Relaxed structures from a DFT study of S on Ta's site at the 1/2⟨111⟩ screw dislocation in Ta (Im-3m)

They can include metastable forms and reference structures, such as a clean host or a free molecule. Learned potentials proposed many of the starting structures, and made any amorphous part.

The defect in the dipole's cell (STa404), relaxed in PBEsol with the first 210 atoms held:
405
Lattice="20.1175 -20.9409 1.3583 20.1175 20.9409 -1.3583 0 0 8.5265" pbc="T T T"
Ta 20.804 17.443 -1.094
Ta 27.516 10.471 -0.531
Ta 23.479 8.151 -0.363
Ta 23.48 12.792 -0.355
Ta 19.458 5.823 -0.274
Ta 19.476 1.164 -0.065
Ta 15.485 -1.178 0.117
Ta 10.098 3.543 0.249
Ta 4.705 -1.177 0.336
Ta 30.211 5.833 0.265
Ta 11.452 -3.509 0.509
Ta 26.17 8.152 0.489
Ta 26.17 12.791 0.496
Ta 11.443 -8.153 0.598
Ta 22.138 10.472 0.596
Ta 8.746 1.156 0.714
Ta 4.737 3.485 0.741
Ta 22.137 5.828 0.661
Ta 22.138 15.115 0.682
Ta 18.129 3.491 0.756
Ta 7.401 -5.836 0.891
Ta 14.124 1.143 0.868
Ta 18.154 -1.172 1.024
Ta 32.905 5.837 1.008
Ta 18.167 -15.114 1.217
Ta 3.366 -3.504 1.169
Ta 7.351 -1.213 1.179
Ta 18.167 -10.471 1.303
Ta 14.141 -3.52 1.258
Ta 28.863 8.154 1.301
Ta 14.135 -12.79 1.402
Ta 14.135 -8.151 1.41
Ta 3.385 1.16 1.489
Ta 12.771 3.489 1.484
Ta 24.823 5.833 1.543
Ta 24.824 10.471 1.48
Ta 10.094 -10.47 1.628
Ta 10.095 -5.832 1.634
Ta 10.096 -1.192 1.639
Ta 16.785 5.818 1.579
Ta 20.797 8.15 1.568
Ta 20.796 12.794 1.581
Ta 24.825 15.109 1.56
Ta 20.803 3.499 1.711
Ta 20.804 17.443 1.748
Ta 16.803 1.158 1.829
Ta 20.829 -19.777 1.908
Ta 7.421 3.49 1.853
Ta 6.049 -3.521 2.023
Ta 16.822 -17.436 2.087
Ta 20.845 -15.119 2.147
Ta 16.823 -3.507 2.117
Ta 12.84 -1.213 2.105
Ta 31.56 8.154 2.078
Ta 16.825 -12.791 2.253
Ta 16.826 -8.151 2.261
Ta 2.035 -1.172 2.281
Ta 27.516 10.471 2.311
Ta 12.789 -10.47 2.43
Ta 12.789 -5.837 2.379
Ta 6.066 1.143 2.444
Ta 27.517 5.838 2.362
Ta 23.479 8.151 2.48
Ta 23.48 12.792 2.488
Ta 11.444 1.152 2.59
Ta 15.453 3.483 2.594
Ta 19.458 5.823 2.568
Ta 8.746 -8.153 2.663
Ta 8.739 -3.509 2.764
Ta 19.476 1.164 2.777
Ta 19.501 -17.442 2.993
Ta 15.485 -1.178 2.959
Ta 10.098 3.543 3.091
Ta 30.211 5.833 3.107
Ta 15.48 -15.108 3.181
Ta 19.509 -12.793 3.16
Ta 15.482 -5.833 3.197
Ta 4.705 -1.177 3.178
Ta 15.481 -10.47 3.261
Ta 26.17 8.152 3.331
Ta 26.17 12.791 3.339
Ta 11.443 -8.153 3.44
Ta 11.452 -3.509 3.352
Ta 22.138 10.472 3.438
Ta 22.137 5.828 3.503
Ta 22.138 15.115 3.524
Ta 8.746 1.156 3.556
Ta 4.737 3.485 3.583
Ta 18.129 3.491 3.598
Ta 7.401 -5.836 3.733
Ta 14.124 1.143 3.71
Ta 32.905 5.837 3.85
Ta 22.175 -17.45 3.944
Ta 18.154 -1.172 3.866
Ta 3.366 -3.504 4.011
Ta 7.351 -1.213 4.021
Ta 18.167 -15.114 4.059
Ta 18.167 -10.471 4.145
Ta 14.141 -3.52 4.1
Ta 28.863 8.154 4.143
Ta 14.135 -12.79 4.245
Ta 14.135 -8.151 4.252
Ta 3.385 1.16 4.331
Ta 12.771 3.489 4.326
Ta 24.824 10.471 4.322
Ta 16.785 5.818 4.422
Ta 24.823 5.833 4.386
Ta 20.797 8.15 4.41
Ta 20.796 12.794 4.423
Ta 24.825 15.109 4.402
Ta 10.094 -10.47 4.47
Ta 10.095 -5.832 4.476
Ta 10.096 -1.192 4.481
Ta 20.803 3.499 4.553
Ta 20.804 17.443 4.59
Ta 16.803 1.158 4.671
Ta 7.421 3.49 4.695
Ta 20.829 -19.777 4.751
Ta 16.822 -17.436 4.93
Ta 6.049 -3.521 4.865
Ta 12.84 -1.213 4.947
Ta 31.56 8.154 4.92
Ta 20.845 -15.119 4.989
Ta 16.823 -3.507 4.959
Ta 16.824 -12.791 5.095
Ta 16.826 -8.151 5.103
Ta 2.035 -1.172 5.123
Ta 12.789 -5.837 5.221
Ta 27.517 5.837 5.204
Ta 27.516 10.471 5.153
Ta 12.789 -10.47 5.272
Ta 6.066 1.143 5.286
Ta 23.479 8.151 5.322
Ta 23.48 12.792 5.33
Ta 11.444 1.152 5.432
Ta 15.453 3.483 5.436
Ta 19.458 5.823 5.41
Ta 8.746 -8.153 5.505
Ta 8.739 -3.509 5.606
Ta 19.476 1.164 5.619
Ta 19.501 -17.442 5.835
Ta 15.485 -1.178 5.801
Ta 10.098 3.543 5.934
Ta 30.211 5.833 5.949
Ta 15.48 -15.108 6.023
Ta 19.509 -12.793 6.002
Ta 15.482 -5.833 6.039
Ta 4.705 -1.177 6.02
Ta 15.481 -10.47 6.103
Ta 11.452 -3.509 6.194
Ta 26.17 8.152 6.173
Ta 26.17 12.791 6.181
Ta 11.443 -8.153 6.282
Ta 22.137 5.828 6.345
Ta 22.138 10.472 6.28
Ta 8.746 1.156 6.398
Ta 4.736 3.485 6.425
Ta 18.129 3.491 6.441
Ta 22.138 15.115 6.365
Ta 7.401 -5.836 6.575
Ta 14.124 1.143 6.553
Ta 18.154 -1.172 6.708
Ta 32.905 5.837 6.692
Ta 22.175 -17.45 6.786
Ta 18.167 -15.114 6.901
Ta 3.366 -3.504 6.854
Ta 14.141 -3.52 6.942
Ta 7.351 -1.213 6.863
Ta 18.167 -10.471 6.987
Ta 28.863 8.154 6.985
Ta 14.135 -12.79 7.087
Ta 14.135 -8.151 7.094
Ta 3.385 1.16 7.173
Ta 12.771 3.489 7.168
Ta 24.823 5.833 7.227
Ta 24.824 10.471 7.163
Ta 24.825 15.109 7.244
Ta 10.094 -10.47 7.313
Ta 10.095 -5.832 7.318
Ta 10.096 -1.192 7.323
Ta 16.785 5.818 7.263
Ta 20.797 8.15 7.252
Ta 20.796 12.794 7.264
Ta 20.803 3.499 7.395
Ta 16.803 1.158 7.513
Ta 7.421 3.49 7.536
Ta 20.829 -19.777 7.593
Ta 6.049 -3.521 7.707
Ta 16.822 -17.436 7.772
Ta 20.845 -15.119 7.831
Ta 16.823 -3.507 7.802
Ta 12.839 -1.213 7.789
Ta 31.56 8.154 7.762
Ta 16.824 -12.791 7.938
Ta 16.826 -8.151 7.946
Ta 2.035 -1.172 7.965
Ta 27.517 5.838 8.046
Ta 12.789 -10.47 8.114
Ta 12.789 -5.837 8.063
Ta 6.066 1.143 8.128
Ta 8.746 -8.153 8.347
Ta 11.444 1.152 8.274
Ta 15.453 3.483 8.277
Ta 8.739 -3.509 8.448
Ta 19.501 -17.442 8.678
Ta 19.508 -12.793 8.845
Ta 15.48 -15.108 8.865
Ta 15.481 -10.47 8.946
Ta 15.482 -5.833 8.882
Ta 22.175 -17.45 9.629
Ta 11.431 10.478 -0.584
Ta 15.445 8.142 -0.397
Ta 15.458 12.796 -0.361
Ta 19.458 10.471 -0.335
Ta 23.483 3.508 -0.222
Ta 19.462 15.122 -0.24
Ta 34.255 3.52 -0.123
Ta 6.075 5.822 -0.023
Ta 19.476 19.779 -0.006
Ta 27.592 -3.613 0.324
Ta 30.202 1.177 0.27
Ta 10.092 8.159 0.266
Ta 36.919 -1.158 0.42
Ta 14.112 5.817 0.533
Ta 14.105 10.47 0.501
Ta 26.167 3.514 0.634
Ta 18.118 8.146 0.612
Ta 18.123 12.793 0.633
Ta 32.953 1.212 0.721
Ta 18.133 17.457 0.809
Ta 31.677 -5.825 0.92
Ta 22.157 1.172 0.868
Ta 26.193 -1.178 0.993
Ta 22.181 -3.493 1.124
Ta 8.748 5.833 1.102
Ta 18.17 -5.828 1.233
Ta 35.577 -3.48 1.187
Ta 31.568 -1.152 1.223
Ta 22.194 -12.794 1.272
Ta 22.195 -8.14 1.276
Ta 26.215 -10.435 1.392
Ta 26.151 -5.806 1.361
Ta 28.852 3.505 1.388
Ta 12.769 8.146 1.379
Ta 12.783 12.804 1.439
Ta 16.779 10.469 1.529
Ta 35.599 1.177 1.568
Ta 16.795 15.126 1.632
Ta 30.251 -8.144 1.692
Ta 30.259 -3.506 1.776
Ta 24.828 1.168 1.767
Ta 34.28 -5.812 1.987
Ta 20.832 -1.164 1.954
Ta 31.564 3.506 1.98
Ta 24.863 -3.48 2.098
Ta 28.836 -1.148 2.097
Ta 20.855 -10.47 2.229
Ta 20.844 -5.821 2.16
Ta 24.872 -12.784 2.278
Ta 24.876 -8.138 2.264
Ta 34.242 -1.146 2.321
Ta 11.44 5.825 2.253
Ta 11.427 10.478 2.261
Ta 15.441 8.144 2.444
Ta 28.876 -10.45 2.495
Ta 28.878 -5.812 2.521
Ta 38.271 1.174 2.462
Ta 19.456 10.472 2.508
Ta 15.443 12.798 2.482
Ta 27.469 1.206 2.62
Ta 23.484 3.505 2.619
Ta 19.461 15.121 2.603
Ta 34.255 3.518 2.721
Ta 6.076 5.815 2.818
Ta 19.474 19.779 2.837
Ta 23.504 -1.159 2.89
Ta 19.499 -3.498 3.022
Ta 32.901 -3.495 2.971
Ta 23.523 -15.12 3.128
Ta 23.512 -5.816 3.134
Ta 30.204 1.191 3.113
Ta 10.09 8.147 3.108
Ta 23.533 -10.466 3.205
Ta 19.507 -8.151 3.165
Ta 27.534 -3.498 3.182
Ta 27.536 -12.787 3.349
Ta 27.539 -8.108 3.321
Ta 36.919 -1.157 3.263
Ta 14.101 10.475 3.343
Ta 14.114 5.815 3.376
Ta 26.166 3.522 3.474
Ta 18.117 8.146 3.454
Ta 18.117 12.798 3.477
Ta 32.949 1.203 3.564
Ta 31.548 -5.814 3.74
Ta 22.148 1.176 3.708
Ta 18.128 17.453 3.652
Ta 26.171 -1.146 3.835
Ta 8.747 5.826 3.945
Ta 22.168 -3.486 3.966
Ta 35.565 -3.482 4.032
Ta 22.188 -12.796 4.113
Ta 22.18 -8.15 4.118
Ta 18.168 -5.828 4.077
Ta 31.547 -1.17 4.054
Ta 26.202 -10.46 4.235
Ta 26.192 -5.804 4.188
Ta 28.856 3.513 4.232
Ta 12.766 8.146 4.219
Ta 12.756 12.803 4.274
Ta 35.594 1.174 4.41
Ta 16.778 10.471 4.37
Ta 30.185 -8.126 4.53
Ta 16.784 15.127 4.475
Ta 30.167 -3.558 4.623
Ta 24.816 1.183 4.604
Ta 34.223 -5.809 4.811
Ta 20.828 -1.162 4.798
Ta 31.568 3.502 4.824
Ta 24.822 -3.482 4.937
Ta 28.841 -1.117 4.93
Ta 20.848 -5.821 5.001
Ta 24.862 -12.799 5.116
Ta 20.851 -10.471 5.074
Ta 24.839 -8.133 5.108
Ta 11.438 5.825 5.095
Ta 11.433 10.461 5.098
Ta 34.224 -1.158 5.161
Ta 28.884 -10.475 5.33
Ta 38.267 1.172 5.305
Ta 15.441 8.141 5.286
Ta 19.458 10.471 5.349
Ta 15.444 12.799 5.321
Ta 19.46 15.122 5.444
Ta 28.79 -5.824 5.471
Ta 27.463 1.222 5.462
Ta 23.483 3.508 5.462
Ta 34.255 3.515 5.564
Ta 23.498 -1.153 5.732
Ta 6.077 5.819 5.662
Ta 19.474 19.778 5.677
Ta 32.854 -3.508 5.806
Ta 19.5 -3.499 5.866
Ta 23.521 -15.121 5.973
Ta 23.529 -10.469 6.049
Ta 19.507 -8.148 6.008
Ta 23.512 -5.814 5.977
Ta 27.467 -3.418 5.999
Ta 30.202 1.181 5.958
Ta 10.09 8.155 5.956
Ta 27.477 -8.2 6.14
Ta 36.911 -1.162 6.104
Ta 27.532 -12.788 6.193
Ta 14.113 5.814 6.218
Ta 14.11 10.466 6.183
Ta 26.167 3.521 6.319
Ta 18.118 8.146 6.296
Ta 18.123 12.794 6.317
Ta 32.943 1.194 6.405
Ta 18.132 17.455 6.492
Ta 31.544 -5.845 6.568
Ta 22.151 1.174 6.553
Ta 26.167 -1.124 6.688
Ta 22.175 -3.487 6.812
Ta 8.748 5.83 6.787
Ta 18.165 -5.827 6.918
Ta 35.558 -3.487 6.871
Ta 31.534 -1.19 6.896
Ta 22.19 -12.792 6.957
Ta 22.187 -8.147 6.962
Ta 26.185 -5.804 7.006
Ta 26.196 -10.465 7.097
Ta 28.855 3.506 7.075
Ta 12.77 8.147 7.066
Ta 12.801 12.783 7.11
Ta 16.784 10.469 7.214
Ta 30.208 -8.157 7.349
Ta 35.593 1.173 7.251
Ta 16.794 15.126 7.31
Ta 30.157 -3.632 7.446
Ta 24.823 1.178 7.454
Ta 20.829 -1.162 7.641
Ta 34.239 -5.816 7.652
Ta 31.564 3.5 7.664
Ta 20.844 -5.822 7.845
Ta 24.873 -3.491 7.793
Ta 28.851 -1.187 7.787
Ta 20.85 -10.472 7.916
Ta 11.438 5.828 7.937
Ta 24.868 -12.789 7.962
Ta 24.886 -8.127 7.962
Ta 34.232 -1.152 7.999
Ta 38.268 1.172 8.146
Ta 28.868 -10.435 8.183
Ta 27.475 1.195 8.309
S 29.394 -6.031 8.504
Ta 32.89 -3.49 8.642
Ta 23.511 -1.166 8.579
Ta 19.504 -3.497 8.708
Ta 23.522 -15.122 8.815
Ta 19.511 -8.152 8.85
Ta 23.519 -5.814 8.805
Ta 23.535 -10.46 8.894
Ta 27.539 -12.777 9.035
Ta 27.587 -8.019 8.988

The defect in the dipole's cell (STa404), relaxed in PBEsol with the first 210 atoms held:
405
Lattice="20.1175 -20.9409 1.3583 20.1175 20.9409 -1.3583 0 0 8.5265" pbc="T T T"
Ta 20.804 17.443 -1.094
Ta 27.516 10.471 -0.531
Ta 15.443 8.143 -0.408
Ta 23.479 8.151 -0.363
Ta 15.443 12.799 -0.393
Ta 23.48 12.792 -0.355
Ta 19.458 5.823 -0.274
Ta 19.456 10.471 -0.34
Ta 23.482 3.508 -0.218
Ta 19.46 15.12 -0.248
Ta 19.476 1.164 -0.065
Ta 19.476 19.778 -0.01
Ta 4.705 -1.177 0.336
Ta 30.21 1.193 0.26
Ta 30.211 5.833 0.265
Ta 36.921 -1.159 0.41
Ta 11.452 -3.509 0.509
Ta 14.115 5.815 0.529
Ta 26.17 8.152 0.489
Ta 14.104 10.471 0.475
Ta 26.17 12.791 0.496
Ta 26.166 3.521 0.641
Ta 18.118 8.146 0.607
Ta 22.138 10.472 0.596
Ta 18.118 12.797 0.62
Ta 8.746 1.156 0.714
Ta 32.955 1.214 0.72
Ta 22.137 5.828 0.661
Ta 22.138 15.115 0.682
Ta 18.129 3.491 0.756
Ta 18.13 17.451 0.797
Ta 7.401 -5.836 0.891
Ta 14.124 1.143 0.868
Ta 22.152 1.173 0.875
Ta 3.366 -3.504 1.169
Ta 35.57 -3.484 1.158
Ta 7.351 -1.213 1.179
Ta 31.56 -1.156 1.185
Ta 28.863 8.154 1.301
Ta 28.854 3.51 1.389
Ta 12.771 8.145 1.365
Ta 12.771 12.797 1.38
Ta 12.771 3.489 1.484
Ta 24.823 5.833 1.543
Ta 16.779 10.472 1.513
Ta 24.824 10.471 1.48
Ta 10.095 -5.832 1.634
Ta 10.096 -1.192 1.639
Ta 16.785 5.818 1.579
Ta 20.797 8.15 1.568
Ta 20.796 12.794 1.581
Ta 16.786 15.125 1.607
Ta 24.825 15.109 1.56
Ta 20.803 3.499 1.711
Ta 20.804 17.443 1.748
Ta 16.803 1.158 1.829
Ta 24.821 1.179 1.782
Ta 34.231 -5.815 1.916
Ta 6.049 -3.521 2.023
Ta 31.567 3.509 1.977
Ta 12.84 -1.213 2.105
Ta 28.862 -1.151 2.151
Ta 2.035 -1.172 2.281
Ta 34.24 -1.143 2.297
Ta 27.516 10.471 2.311
Ta 27.517 5.838 2.362
Ta 15.443 8.143 2.435
Ta 15.443 12.799 2.449
Ta 23.479 8.151 2.48
Ta 19.456 10.471 2.502
Ta 23.48 12.792 2.488
Ta 11.444 1.152 2.59
Ta 27.466 1.213 2.636
Ta 15.453 3.483 2.594
Ta 23.482 3.508 2.624
Ta 19.458 5.823 2.568
Ta 19.46 15.12 2.594
Ta 8.746 -8.153 2.663
Ta 8.739 -3.509 2.764
Ta 19.476 1.164 2.777
Ta 19.476 19.778 2.833
Ta 32.885 -3.49 2.888
Ta 30.21 1.193 3.102
Ta 30.211 5.833 3.107
Ta 4.705 -1.177 3.178
Ta 36.921 -1.159 3.252
Ta 26.17 8.152 3.331
Ta 14.104 10.471 3.317
Ta 26.17 12.791 3.339
Ta 11.452 -3.509 3.352
Ta 14.115 5.815 3.371
Ta 18.118 8.146 3.449
Ta 22.138 10.472 3.438
Ta 26.166 3.521 3.483
Ta 22.137 5.828 3.503
Ta 18.118 12.796 3.462
Ta 22.138 15.115 3.524
Ta 8.746 1.156 3.556
Ta 32.955 1.214 3.562
Ta 18.129 3.491 3.598
Ta 18.13 17.451 3.639
Ta 7.401 -5.836 3.733
Ta 14.124 1.143 3.71
Ta 22.152 1.173 3.717
Ta 3.366 -3.504 4.011
Ta 35.569 -3.484 4
Ta 7.351 -1.213 4.021
Ta 31.56 -1.156 4.027
Ta 28.863 8.154 4.143
Ta 28.854 3.51 4.232
Ta 12.771 8.145 4.207
Ta 12.771 12.797 4.222
Ta 12.771 3.489 4.326
Ta 24.824 10.471 4.322
Ta 16.785 5.818 4.422
Ta 24.823 5.833 4.386
Ta 20.797 8.15 4.41
Ta 16.779 10.472 4.355
Ta 20.796 12.794 4.423
Ta 16.786 15.125 4.449
Ta 24.825 15.109 4.402
Ta 10.095 -5.832 4.476
Ta 10.096 -1.192 4.481
Ta 24.821 1.179 4.624
Ta 20.803 3.499 4.553
Ta 20.804 17.443 4.59
Ta 16.803 1.158 4.671
Ta 34.231 -5.815 4.759
Ta 31.567 3.509 4.819
Ta 6.049 -3.521 4.865
Ta 12.84 -1.213 4.947
Ta 28.862 -1.152 4.993
Ta 2.035 -1.172 5.123
Ta 34.24 -1.143 5.139
Ta 27.517 5.837 5.204
Ta 27.516 10.471 5.153
Ta 15.443 8.143 5.277
Ta 23.479 8.151 5.322
Ta 19.456 10.471 5.344
Ta 15.443 12.799 5.292
Ta 23.48 12.792 5.33
Ta 11.444 1.152 5.432
Ta 15.453 3.483 5.436
Ta 19.458 5.823 5.41
Ta 19.46 15.12 5.436
Ta 8.746 -8.153 5.505
Ta 27.466 1.213 5.478
Ta 23.482 3.508 5.466
Ta 8.739 -3.509 5.606
Ta 19.476 1.164 5.619
Ta 32.885 -3.489 5.73
Ta 19.476 19.778 5.675
Ta 30.21 1.193 5.944
Ta 30.211 5.833 5.949
Ta 4.705 -1.177 6.02
Ta 36.921 -1.159 6.094
Ta 11.452 -3.509 6.194
Ta 14.115 5.815 6.213
Ta 26.17 8.152 6.173
Ta 14.104 10.471 6.159
Ta 26.17 12.791 6.181
Ta 26.166 3.521 6.325
Ta 22.137 5.828 6.345
Ta 18.118 8.146 6.291
Ta 22.138 10.472 6.28
Ta 18.118 12.796 6.304
Ta 8.746 1.156 6.398
Ta 32.955 1.214 6.405
Ta 18.129 3.491 6.441
Ta 22.138 15.115 6.365
Ta 18.13 17.451 6.481
Ta 7.401 -5.836 6.575
Ta 14.124 1.143 6.553
Ta 22.152 1.173 6.559
Ta 35.569 -3.484 6.842
Ta 3.366 -3.504 6.854
Ta 7.351 -1.213 6.863
Ta 31.56 -1.156 6.869
Ta 12.771 8.145 7.049
Ta 28.863 8.154 6.985
Ta 28.854 3.51 7.073
Ta 12.771 12.797 7.063
Ta 12.771 3.489 7.168
Ta 24.823 5.833 7.227
Ta 16.779 10.472 7.197
Ta 24.824 10.471 7.163
Ta 24.825 15.109 7.244
Ta 10.095 -5.832 7.318
Ta 10.096 -1.192 7.323
Ta 16.785 5.818 7.263
Ta 20.797 8.15 7.252
Ta 20.796 12.794 7.264
Ta 16.786 15.125 7.291
Ta 20.803 3.499 7.395
Ta 16.803 1.158 7.513
Ta 24.821 1.179 7.466
Ta 34.231 -5.815 7.6
Ta 6.049 -3.521 7.707
Ta 31.567 3.509 7.661
Ta 12.839 -1.213 7.789
Ta 28.862 -1.152 7.835
Ta 2.035 -1.172 7.965
Ta 34.24 -1.143 7.981
Ta 27.517 5.838 8.046
Ta 8.746 -8.153 8.347
Ta 11.444 1.152 8.274
Ta 27.466 1.213 8.32
Ta 15.453 3.483 8.277
Ta 8.739 -3.509 8.448
Ta 32.885 -3.489 8.572
Ta 11.43 10.471 -0.602
Ta 34.256 3.52 -0.126
Ta 6.074 5.816 -0.014
Ta 15.486 -1.181 0.115
Ta 10.097 3.543 0.249
Ta 10.095 8.146 0.263
Ta 27.534 -3.489 0.417
Ta 27.529 -8.144 0.534
Ta 11.438 -8.152 0.602
Ta 4.733 3.486 0.741
Ta 31.556 -5.825 0.795
Ta 18.154 -1.171 1.024
Ta 26.181 -1.143 1.032
Ta 32.907 5.838 1.01
Ta 22.172 -3.492 1.147
Ta 8.749 5.826 1.105
Ta 18.166 -15.108 1.205
Ta 18.166 -5.83 1.233
Ta 22.173 -12.79 1.272
Ta 18.179 -10.469 1.341
Ta 22.17 -8.156 1.301
Ta 14.139 -3.519 1.258
Ta 14.135 -12.791 1.409
Ta 26.2 -10.47 1.42
Ta 14.134 -8.15 1.417
Ta 26.188 -5.817 1.376
Ta 3.384 1.159 1.488
Ta 10.096 -10.47 1.632
Ta 30.212 -8.145 1.636
Ta 30.207 -3.543 1.65
Ta 35.602 1.18 1.562
Ta 20.828 -19.775 1.907
Ta 7.421 3.49 1.853
Ta 20.829 -1.165 1.965
Ta 16.822 -17.437 2.078
Ta 20.849 -15.122 2.137
Ta 16.823 -3.506 2.112
Ta 31.562 8.156 2.08
Ta 20.836 -10.471 2.22
Ta 20.849 -5.82 2.173
Ta 24.848 -3.488 2.152
Ta 11.442 5.825 2.249
Ta 11.429 10.471 2.241
Ta 16.822 -12.782 2.258
Ta 24.859 -12.803 2.288
Ta 16.82 -8.159 2.271
Ta 24.855 -8.141 2.31
Ta 12.8 -10.47 2.434
Ta 12.79 -5.838 2.382
Ta 6.065 1.143 2.444
Ta 28.874 -10.471 2.499
Ta 28.862 -5.826 2.495
Ta 38.273 1.175 2.457
Ta 34.259 3.525 2.717
Ta 6.076 5.816 2.827
Ta 23.503 -1.158 2.913
Ta 19.499 -17.436 2.985
Ta 19.5 -3.504 3.027
Ta 15.486 -1.181 2.959
Ta 23.523 -15.137 3.128
Ta 19.487 -12.832 3.111
Ta 19.481 -8.108 3.132
Ta 10.097 3.544 3.091
Ta 10.094 8.145 3.105
Ta 15.488 -15.105 3.177
Ta 23.554 -10.475 3.198
Ta 15.488 -5.835 3.197
Ta 23.518 -5.814 3.166
Ta 15.498 -10.47 3.281
Ta 27.533 -3.489 3.259
Ta 27.532 -12.795 3.361
Ta 11.444 -8.156 3.443
Ta 27.529 -8.147 3.377
Ta 31.556 -5.826 3.636
Ta 4.736 3.485 3.587
Ta 22.171 -17.448 3.945
Ta 18.156 -1.174 3.866
Ta 26.181 -1.142 3.874
Ta 8.75 5.825 3.946
Ta 32.905 5.837 3.85
Ta 22.173 -3.496 3.991
Ta 18.17 -15.106 4.06
Ta 22.196 -12.824 4.103
Ta 22.178 -8.146 4.137
Ta 18.168 -5.831 4.088
Ta 14.142 -3.523 4.101
Ta 18.226 -10.467 4.196
Ta 26.188 -5.819 4.217
Ta 14.144 -12.789 4.25
Ta 26.199 -10.471 4.269
Ta 14.142 -8.151 4.258
Ta 3.383 1.159 4.33
Ta 35.601 1.179 4.403
Ta 10.093 -10.47 4.472
Ta 30.21 -8.144 4.478
Ta 30.207 -3.544 4.492
Ta 20.829 -19.776 4.748
S 21.396 -10.51 4.72
Ta 7.422 3.49 4.696
Ta 20.829 -1.165 4.806
Ta 16.827 -17.43 4.922
Ta 31.561 8.152 4.922
Ta 20.842 -15.096 4.982
Ta 20.842 -5.849 5.017
Ta 16.827 -3.511 4.955
Ta 24.851 -3.486 4.997
Ta 16.852 -12.771 5.099
Ta 24.86 -12.802 5.135
Ta 16.849 -8.168 5.111
Ta 11.44 5.826 5.091
Ta 11.428 10.471 5.083
Ta 24.852 -8.145 5.155
Ta 12.788 -5.836 5.222
Ta 12.79 -10.47 5.278
Ta 28.87 -10.471 5.338
Ta 28.864 -5.825 5.336
Ta 6.064 1.144 5.286
Ta 38.27 1.177 5.3
Ta 34.26 3.521 5.558
Ta 6.07 5.814 5.669
Ta 19.504 -17.432 5.828
Ta 15.485 -1.179 5.801
Ta 23.5 -1.158 5.755
Ta 19.505 -3.507 5.87
Ta 10.098 3.543 5.934
Ta 10.093 8.146 5.947
Ta 15.487 -15.101 6.017
Ta 23.517 -15.128 5.967
Ta 19.524 -12.708 5.981
Ta 19.518 -8.221 6.008
Ta 15.487 -5.838 6.037
Ta 23.516 -5.816 6
Ta 15.468 -10.47 6.099
Ta 23.539 -10.471 6.083
Ta 27.535 -3.49 6.102
Ta 27.532 -12.799 6.202
Ta 27.53 -8.142 6.217
Ta 11.443 -8.151 6.285
Ta 4.735 3.482 6.427
Ta 31.555 -5.826 6.479
Ta 18.153 -1.175 6.708
Ta 26.181 -1.144 6.716
Ta 32.906 5.837 6.692
Ta 22.173 -17.445 6.785
Ta 22.174 -3.495 6.831
Ta 8.747 5.826 6.789
Ta 18.176 -15.09 6.886
Ta 18.174 -5.846 6.914
Ta 14.143 -3.52 6.942
Ta 22.205 -12.825 6.985
Ta 22.207 -8.106 7.015
Ta 14.135 -12.787 7.093
Ta 18.079 -10.467 7.057
Ta 26.207 -10.47 7.113
Ta 14.133 -8.153 7.101
Ta 26.185 -5.814 7.06
Ta 3.384 1.158 7.172
Ta 35.602 1.18 7.244
Ta 10.095 -10.47 7.314
Ta 30.21 -8.145 7.32
Ta 30.208 -3.543 7.334
Ta 7.42 3.49 7.538
Ta 20.828 -19.773 7.59
Ta 20.828 -1.167 7.648
Ta 16.827 -17.426 7.766
Ta 20.834 -15.107 7.82
Ta 20.817 -10.463 7.845
Ta 16.828 -3.515 7.799
Ta 24.851 -3.481 7.838
Ta 31.556 8.152 7.765
Ta 16.819 -12.803 7.943
Ta 20.832 -5.828 7.856
Ta 11.441 5.825 7.933
Ta 24.862 -12.793 7.978
Ta 16.818 -8.136 7.955
Ta 24.863 -8.148 7.999
Ta 12.782 -10.47 8.123
Ta 12.789 -5.837 8.064
Ta 6.065 1.144 8.129
Ta 38.271 1.172 8.141
Ta 28.871 -10.47 8.182
Ta 28.861 -5.825 8.178
Ta 23.502 -1.156 8.597
Ta 19.501 -17.436 8.668
Ta 19.502 -3.501 8.71
Ta 23.514 -15.125 8.818
Ta 19.51 -12.766 8.807
Ta 19.507 -8.17 8.828
Ta 15.481 -15.107 8.861
Ta 23.508 -10.469 8.895
Ta 15.48 -5.833 8.881
Ta 23.513 -5.818 8.855
Ta 27.53 -12.797 9.045
Ta 15.473 -10.471 8.963
Ta 22.171 -17.449 9.627
